Simulation summary

crystal, space group, theory, modulus of rigidity [GPa], E [GPa], Poisson's ratio ν, volumetric mass density [g/cm³], K [GPa], elastic anisotropy (universal index), observed
WNiPt2, I4/mmm, r²SCAN, 124, 328, 0.32, 18.7, 301, 0.84, -
Sc8GeAs3Se4, #166, r²SCAN, 58.5, 143, 0.22, 4.90, 86.4, 0.37, -
RuGa3, #136, r²SCAN, 71.0, 178, 0.26, 7.34, 121, 0.38, -
Ca8CuZn2, #12, r²SCAN, 11.5, 29.8, 0.29, 2.47, 23.9, 0.57, -
La6P3TeS2, C2/m, r2SCAN+rVV10, 43.2, 109, 0.26, 5.55, 76.3, 1.4, -
PdCrTe4, #10, r2SCAN+rVV10, 16.6, 44.4, 0.34, 7.26, 43.1, 1.9, -
K2HfBr2Cl4, #12, r2SCAN+rVV10, 4.9, 13.4, 0.36, 3.58, 15.9, 2.1, -
Mg3Mn3O4(BO3)2, P1, r2SCAN+U, 72.3, 188, 0.30, 3.97, 158, 1.2, "Mg3Mn3O4(BO3)2 (pinakiolite, C2/m): density = 3.88 g/cm³ (single crystal, natural mineral, minor Fe, Ca, Pb)"
ZnMnSeS, #160, r²SCAN, 23.2, 61.9, 0.34, 4.33, 63.1, 0.87, -
Sc4NS2, Cmmm, r²SCAN, 68.7, 167, 0.21, 3.44, 96.9, 0.47, -
Ta2TeSe8, #97, r2SCAN+rVV10, 9.9, 26.6, 0.35, 6.47, 28.3, 22, -
Zr5Ge3, #193, r²SCAN, 79.6, 198, 0.24, 7.04, 128, 0.09, "density = 7.29 g/cm³ (Mn5Si3 type, x-ray density)"